Simulation summary

Compound & Symmetry & Case & Functional & Remark & Result & experiment \\
\hline
GaN & P63/mmc & - & rev-vdW-DF2 & doubtful & lattice constant c 7.047 Å & - \\
3R-WS2 & R3m & +1% biaxial strain in the (10-10) plane & PBE+D3(BJ) & - & lattice constant c 18.30 Å; density 7.760 g/cm³; mean distance to the nearest neighbour 2.405 Å; shortest distance from W to its first shell of neighbours 2.405 Å; longest distance from W to its first shell of neighbours 2.414 Å; strain normal to the (10-10) plane -0.275 % & unstrained WS2 (3R, R3m): a = 3.162, c = 18.35 Å, density 7.73 g/cm³ \\
hexagonal TiMoN2 & P-6 & uniaxial strain ε = -1% along [1-100] & DFT-PBEsol & - & lattice constant c 5.537 Å; density 7.016 g/cm³; mean distance to the nearest neighbour 2.002 Å; shortest distance from Mo to its first shell of neighbours 1.960 Å; longest distance from Mo to its first shell of neighbours 2.095 Å; mean transverse strain 0.264 % & - \\
tetragonal ordered Ta0.5Nb0.5Co3 & P4/mmm & +1.2% biaxial strain parallel to (100) & DFT-PBE & - & lattice constant c 7.350 Å; density 10.74 g/cm³; mean distance to the nearest neighbour 2.568 Å; shortest distance from Ta to its first shell of neighbours 2.569 Å; longest distance from Ta to its first shell of neighbours 2.599 Å; strain normal to the (100) plane -1.124 % & - \\